Calculated properties

r2SCAN+rVV10 run on Bi4 Pb5 (P2₁/m), (010) surface finished: work function = 3.96 eV
r2SCAN run on Co5 Ti1 (Cmmm), (151) surface finished: work function = 4.43 eV